1. TS of HfI4(g) + Si(OOH)(OSiH3)3(g) → Hf(OOSi(OSiH3)3)I3(g) + HI(g), singlet path; second reactant: a molecular model of a hydroperoxide; surface modeled: silica: ωB97X-D3(BJ) (remark: another of the model's groups binds in the highest saddle, which may lie too low) length of the forming H–I bond 1.72 Å, Mayer bond order of the incipient H···I bond 0.74
2. reactant complex (RC) of the silylation MoI4(g) + SiH4(g) → Mo(SiH3)I3(g) + HI(g), triplet state: ωB97X-D3(BJ) r_H–I (bond formed during the reaction) 3.48 Å, Mayer bond order (MBO) of the H–I bond created during the reaction 0.00
3. the reactant complex of the gas-phase reaction HfI4 + Si(OH)(NH2)3 → Hf(OSi(NH2)3)I3 + HI, singlet; second reactant: a molecular model of a silanol on nitride; surface modeled: silicon nitride: ωB97X-D3(BJ) r_H–I (bond formed during the reaction) 3.42 Å, Mayer bond order (MBO) of the H–I bond created during the reaction 0.00
4. gas-phase adduct of TiI4 with H2O2 preceding protonolysis to Ti(OOH)I3 and HI, 2S+1 = 1: ωB97X-D3(BJ) r_H–I (bond formed during the reaction) 2.57 Å, Mayer bond order (MBO) of the H–I bond created during the reaction 0.09
5. encounter complex of TiI4 and (CH3)2NNH2 in the gas-phase protolysis yielding Ti(CH3N(CH3)NH)I3 and HI, 2S+1 = 1: ωB97X-D3(BJ) r_H–I (bond formed during the reaction) 2.87 Å, Mayer bond order (MBO) of the H–I bond created during the reaction 0.02
6. gas-phase conversion of MoO2I2 to MoO2(SiH3)I via silylation by SiH4 with release of HI: ωB97X-D3(BJ) H–I internuclear separation for the new bond in the second-listed product 1.61 Å, H-I Mayer BO (bond formed, product 2) 0.99
7. pre-reactive complex in the gas-phase reaction of HfI4 with HOSiH2OSiH2OH to give Hf(OSiH2OSiH2OH)I3 and HI, singlet; second reactant: a molecular model of a pair of neighbouring silanols; surface modeled: silica: ωB97X-D3(BJ) r_H–I (bond formed during the reaction) 2.72 Å, Mayer bond order (MBO) of the H–I bond created during the reaction 0.04
8. saddle point for the gas-phase WO2Cl2 + HI → WO(OH)Cl2I addition, on the S = 0 spin surface: ωB97X-D3(BJ) distance between the H and I atoms of the bond being broken 1.85 Å, order of the breaking hydrogen-iodine bond from Mayer analysis 0.57, length of the forming W–I bond 3.13 Å, Mayer bond order of the incipient W···I bond 0.43, length of the forming H–O bond 1.28 Å, Mayer bond order of the incipient H···O bond 0.35
9. the gas-phase abstraction SiH2I2 + H → SiH2I + HI: ωB97X-D3(BJ) H–I internuclear separation for the new bond in the second-listed product 1.61 Å, H-I Mayer BO (bond formed, product 2) 0.99
10. the transition state of the gas-phase silylation MoO2I2 + SiH4 → MoO2(SiH3)I + HI, singlet path: ωB97X-D3(BJ) length of the forming H–I bond 1.70 Å, Mayer bond order of the incipient H···I bond 0.67